Crystal	Symmetry	Theory	Result
hexagonal LiPt	No. 187	r2SCAN+D4	crystallographic density D_x 12.46 g/cm³; DOS(E_F) 0.279 per eV per atom
orthorhombic SrCu2Te2	No. 62	r²SCAN	crystallographic density D_x 6.34 g/cm³; atomisation energy per atom 3.62 eV atom⁻¹
CsZr3CoP2S2	R-3m	PBEsol	crystallographic density D_x 5.61 g/cm³; energy above the convex hull of competing phases 23 meV atom⁻¹; DOS(E_F) 0.26 per eV per atom
rhombohedral LiDyS2	No. 166	HSE06	crystallographic density D_x 4.79 g/cm³; energy above the convex hull of competing phases -41 meV atom⁻¹
BeB12H12	R-3	r²SCAN	crystallographic density D_x 1.13 g/cm³; energy above the convex hull of competing phases -97 meV atom⁻¹; atomisation energy per atom 4.45 eV atom⁻¹
cubic Ba4Cu3O6(SO4)	No. 217	r2SCAN+U	crystallographic density D_x 5.80 g/cm³; energy above the convex hull of competing phases 148 meV atom⁻¹
tetragonal Mn5Si3O12	No. 142	r2SCAN+U	crystallographic density D_x 4.41 g/cm³; energy above the convex hull of competing phases 46 meV atom⁻¹
triclinic Li6Nb2O7	No. 2	r²SCAN	crystallographic density D_x 3.83 g/cm³; energy above the convex hull of competing phases 66 meV atom⁻¹; atomisation energy per atom 5.25 eV atom⁻¹
CrMoAs22Te12Se24	P1	r2SCAN+rVV10	crystallographic density D_x 5.59 g/cm³; energy above the convex hull of competing phases 22 meV atom⁻¹; atomisation energy per atom 3.00 eV atom⁻¹
tetragonal AcNiIrInGa	No. 129	r²SCAN	crystallographic density D_x 10.84 g/cm³; energy above the convex hull of competing phases 9 meV atom⁻¹; atomisation energy per atom 4.71 eV atom⁻¹; DOS(E_F) 0.50 per eV per atom
trigonal Rb4InHfZr2SbO12	No. 156	r²SCAN	crystallographic density D_x 6.22 g/cm³; energy above the convex hull of competing phases 10 meV atom⁻¹
orthorhombic Be3PON3	No. 36	r2SCAN+rVV10	crystallographic density D_x 3.19 g/cm³; energy above the convex hull of competing phases 14 meV atom⁻¹; atomisation energy per atom 5.72 eV atom⁻¹